Calculated properties

Compound	Symmetry	Method	Result
Am1 Fr1 O8 S2	P-1	DFT-r2SCAN	mean Bader basin volume (Fr) 41.7 Å³; mean Bader basin volume (Am) 18.7 Å³; mean Bader basin volume (S) 3.6 Å³; mean Bader basin volume (O) 17.9 Å³
Ca2 O6 Pu1 Rh1	P21/c	r2SCAN+U	mean Bader basin volume (Ca) 11.7 Å³; mean Bader basin volume (Rh) 11.8 Å³; mean Bader basin volume (Pu) 14.6 Å³; mean Bader basin volume (O) 12.8 Å³
GaCrCl2F	P4/mmm	r2SCAN+U	mean Bader basin volume (Ga) 23.5 Å³; mean Bader basin volume (Cr) 10.7 Å³; mean Bader basin volume (Cl) 27.0 Å³; mean Bader basin volume (F) 14.1 Å³
Zn3B7O13F	R3c	DFT-r2SCAN	mean Bader basin volume (Zn) 10.8 Å³; mean Bader basin volume (B) 1.2 Å³; mean Bader basin volume (O) 12.2 Å³; mean Bader basin volume (F) 16.1 Å³
Au1 Pt1 Sr2	P4/mmm	DFT-r2SCAN	mean Bader basin volume (Sr) 18.5 Å³; mean Bader basin volume (Pt) 33.0 Å³; mean Bader basin volume (Au) 34.1 Å³
C8H20N2O2S	C2/c	r2SCAN+rVV10	mean Bader basin volume (C) 8.5 Å³; mean Bader basin volume (H) 6.7 Å³; mean Bader basin volume (O) 18.7 Å³; mean Bader basin volume (N) 13.7 Å³; mean Bader basin volume (S) 4.3 Å³
Ca1 Sn1 Sr1	P21/m	DFT-r2SCAN	mean Bader basin volume (Sr) 24.1 Å³; mean Bader basin volume (Ca) 17.3 Å³; mean Bader basin volume (Sn) 64.3 Å³
Co1 O6 Sr2 Te1	P-1	r2SCAN+U	mean Bader basin volume (Sr) 15.8 Å³; mean Bader basin volume (Co) 8.8 Å³; mean Bader basin volume (Te) 8.2 Å³; mean Bader basin volume (O) 12.9 Å³
Ge3 La2	Immm	DFT-r2SCAN	mean Bader basin volume (La) 23.6 Å³; mean Bader basin volume (Ge) 26.2 Å³
Ba2Au4SnGe3	P-4m2	DFT-r2SCAN	mean Bader basin volume (Ba) 25.5 Å³; mean Bader basin volume (Au) 25.7 Å³; mean Bader basin volume (Sn) 22.9 Å³; mean Bader basin volume (Ge) 19.9 Å³
In1 S1 Sc3	Pm-3m	DFT-r2SCAN	mean Bader basin volume (Sc) 13.6 Å³; mean Bader basin volume (In) 44.7 Å³; mean Bader basin volume (S) 25.3 Å³
Mn1 Pu2 Se6 Tl3	C2/m	r2SCAN+rVV10	mean Bader basin volume (Tl) 30.3 Å³; mean Bader basin volume (Mn) 13.1 Å³; mean Bader basin volume (Pu) 20.7 Å³; mean Bader basin volume (Se) 31.5 Å³
Co2 Fe1 La1	R-3m	DFT-r2SCAN	mean Bader basin volume (La) 23.9 Å³; mean Bader basin volume (Fe) 16.8 Å³; mean Bader basin volume (Co) 16.5 Å³
dimanganese arsenide	Pm	DFT-r2SCAN	mean Bader basin volume (Mn) 12.5 Å³; mean Bader basin volume (As) 20.9 Å³
Co1 O24 P6 Ti3 V2	P1	r2SCAN+U	mean Bader basin volume (Co) 8.8 Å³; mean Bader basin volume (Ti) 6.9 Å³; mean Bader basin volume (V) 11.7 Å³; mean Bader basin volume (P) 2.8 Å³; mean Bader basin volume (O) 15.2 Å³
Ca1 Lu2 O4	Fd-3m	DFT-r2SCAN	mean Bader basin volume (Ca) 14.0 Å³; mean Bader basin volume (Lu) 11.9 Å³; mean Bader basin volume (O) 16.7 Å³
W2Rh5Pt5	C2/m	DFT-r2SCAN	mean Bader basin volume (W) 12.5 Å³; mean Bader basin volume (Rh) 14.1 Å³; mean Bader basin volume (Pt) 16.0 Å³
C10H24Mn2O14	P-1	r2SCAN+rVV10	mean Bader basin volume (Mn) 10.5 Å³; mean Bader basin volume (H) 3.9 Å³; mean Bader basin volume (C) 7.0 Å³; mean Bader basin volume (O) 16.8 Å³
C6H16Cl2GeP2	C2/c	r2SCAN+rVV10	mean Bader basin volume (Ge) 23.6 Å³; mean Bader basin volume (C) 11.9 Å³; mean Bader basin volume (P) 11.2 Å³; mean Bader basin volume (H) 6.2 Å³; mean Bader basin volume (Cl) 32.8 Å³
Ir3 Ni3 Zr2	Pmmm	DFT-r2SCAN	mean Bader basin volume (Zr) 11.4 Å³; mean Bader basin volume (Ni) 12.2 Å³; mean Bader basin volume (Ir) 18.4 Å³
Cs2 Mn1 Rh1 S4	C2/c	r2SCAN+rVV10	mean Bader basin volume (Cs) 36.0 Å³; mean Bader basin volume (Mn) 11.0 Å³; mean Bader basin volume (Rh) 18.1 Å³; mean Bader basin volume (S) 30.3 Å³
Al1 Hf1 Zn2 Zr1	Amm2	DFT-r2SCAN	mean Bader basin volume (Hf) 16.8 Å³; mean Bader basin volume (Zr) 16.4 Å³; mean Bader basin volume (Zn) 18.0 Å³; mean Bader basin volume (Al) 18.3 Å³
O1 Sc2 Zr1	Cmmm	DFT-r2SCAN	mean Bader basin volume (Sc) 15.7 Å³; mean Bader basin volume (Zr) 28.6 Å³; mean Bader basin volume (O) 11.4 Å³
Cs3 In1 O3	P21/c	r2SCAN+rVV10	mean Bader basin volume (Cs) 33.7 Å³; mean Bader basin volume (In) 16.0 Å³; mean Bader basin volume (O) 18.2 Å³